DFT results

Formula  Symmetry  Method  g(E_F) [per eV per atom]
Sc6Zn23Si  Fm-3m  DFT-r2SCAN  0.31
TlTe  I4/mcm  r2SCAN+rVV10  0.29